Computed values

Crystal; System; Functional; Remark; Slab LUMO energy vs. vacuum after reaction, with any gas-phase product removed [eV]
Si(100)-(2×1), with one I on each dimer atom; etch step (*Si)2(*SiI)SiI + H2O(g) + H2O(g) → (*Si)2(*SiI)Si(OH) + HI(g) + H2O(g) (H2O replacing I, with a second H2O as the proton's relay), 1.18 nm² cell; r2SCAN+rVV10; "includes the strain of a crowded layer; its k-points omit Γ, so the gap may be too wide"; -4.10